Compound  Space group  Case  Functional  Calculated E_gap [eV]  measured
LaLuO3 (lanthanum lutetium oxide)  P21/m  (100) facet, t_film = 11.9 Å  PBE0@PBE  5.65  bulk LaLuO3 (perovskite, Pnma): optical gap = 5.6 eV